DFT results

amorphous InGaZnO4 of low density (5.24 g/cm³), O atom (neighbours Ga at 1.83 Å (which has 4 O), Ga at 1.88 Å (3 O), In at 2.09 Å (5 O); 3.16 Å from the defect) at an O vacancy (charge +1; the missing O was bonded to 2 Ga and 2 Zn; nearest metals Ga at 1.7 Å, Zn at 2.1 Å, Zn at 2.3 Å, Ga at 2.6 Å and Zn at 3.5 Å) / HSE06 on r2SCAN geometries (remark: a learned potential made the glass; the structure isn't a minimum in HSE06; this form is never the stable one in HSE06) / Ns↑ − Ns↓ in the atom's PAW sphere 0.004 electrons / on-site p spin magnetisation within the PAW radius 0.039 electrons